Computed values

When HfZr₂N₄ (Pnma) is calculated with HSE, the calculated minimum direct energy gap is 1.98 eV.
When InGa₃Se₄ (P6₃mc) is calculated with HSE, the calculated minimum direct energy gap is 1.67 eV.
We ran HSE on SrPdTeO₆ (P312) and found that its calculated minimum direct energy gap is 3.58 eV, its mass per unit volume is 5.51 g/cm3 and its formation energy with respect to competing phases is -31 meV atom⁻¹.
We ran HSE on Sr2(CN2)F2 (P-3m1) and found that its calculated minimum direct energy gap is 4.97 eV, its mass per unit volume is 3.55 g/cm3 and its formation energy with respect to competing phases is 6 meV atom⁻¹.